Calculated properties

DFT-r2SCAN predicts that the tetragonal Pr<sub>5</sub>Si<sub>3</sub>(105) surface [I4/mcm, No. 140] has a surface formation energy of 0.99 J/m². DFT-r2SCAN gives the triclinic RbBa<sub>7</sub>W<sub>8</sub>O<sub>32</sub>(112) surface [P1, No. 1] a surface formation energy of 0.52 J/m². DFT-r2SCAN predicts that the hexagonal ThPdSi(11-24) surface [P6<sub>3</sub>mc, No. 186] has a surface formation energy of 1.43 J/m². DFT-r2SCAN gives the pyrochlore yttrium dititanate(110) surface [Fd-3m, No. 227] a surface formation energy of 1.11 J/m². DFT-r2SCAN predicts that the orthorhombic Ti<sub>3</sub>W<sub>13</sub>(010) surface [Amm2, No. 38] has a surface formation energy of 3.22 J/m². DFT-r2SCAN predicts that the tetragonal Pd<sub>5</sub>PbSb(001) surface [P4/mmm, No. 123] has a surface formation energy of 1.14 J/m². DFT-r2SCAN predicts that the cubic Fe<sub>3</sub>Co<sub>4</sub>Al(110) surface [Im-3m, No. 229] has a surface formation energy of 2.64 J/m². DFT-r2SCAN gives the (100) surface of ZnSc2O4 [Fd-3m] (remark: may be polar) a surface formation energy of 1.73 J/m². DFT-r2SCAN gives the (210) surface of ScFe4Si2 [Pnnm] a surface formation energy of 2.27 J/m². DFT-r2SCAN gives the monoclinic Ta<sub>5</sub>Ni(310) surface [C2/m, No. 12] (treated as non-magnetic) a surface formation energy of 2.55 J/m². DFT-r2SCAN gives the tetragonal Ca<sub>5</sub>Ge<sub>3</sub>(213) surface [I4/mcm, No. 140] a surface formation energy of 0.80 J/m². DFT-r2SCAN gives the monoclinic Sc<sub>6</sub>GeS<sub>3</sub>(021) surface [C2/m, No. 12] a surface formation energy of 1.08 J/m². DFT-r2SCAN predicts that the orthorhombic MoAl<sub>2</sub>(011) surface [Fddd, No. 70] has a surface formation energy of 1.87 J/m². DFT-r2SCAN predicts that the tetragonal In<sub>4</sub>GeS<sub>3</sub>(100) surface [I4/mmm, No. 139] has a surface formation energy of 0.34 J/m². DFT-r2SCAN predicts that the (010) surface of FeNi5Al2 [Pbam] has a surface formation energy of 2.40 J/m². DFT-r2SCAN gives the tetragonal Fe<sub>8</sub>Pt(101) surface [I4/mmm, No. 139] a surface formation energy of 2.40 J/m². DFT-r2SCAN predicts that the (131) surface of Mg3RhIn [Cmcm] has a surface formation energy of 1.07 J/m². DFT-r2SCAN gives the monoclinic Cu<sub>6</sub>Sn<sub>5</sub>(510) surface [C2/c, No. 15] a surface formation energy of 0.89 J/m². DFT-r2SCAN gives the (101) surface of BaCaGe [Pnma] a surface formation energy of 0.57 J/m². DFT-r2SCAN gives the tetragonal BeAl<sub>2</sub>SiN<sub>4</sub>(102) surface [I-42m, No. 121] a surface formation energy of 2.59 J/m². DFT-r2SCAN gives the orthorhombic Y<sub>2</sub>Pt<sub>4</sub>Ga<sub>3</sub>(010) surface [Cmce, No. 64] a surface formation energy of 1.32 J/m². r²SCAN+rVV10 predicts that the (0001) surface of Sn4Sb2P [R-3m] has a surface formation energy of 0.50 J/m². DFT-r2SCAN predicts that the trigonal LiGdTe<sub>2</sub>(01-13) surface [P3m1, No. 156] has a surface formation energy of 0.35 J/m². DFT-r2SCAN gives the hexagonal Mg<sub>14</sub>ZnAl(20-21) surface [P-6m2, No. 187] a surface formation energy of 0.73 J/m².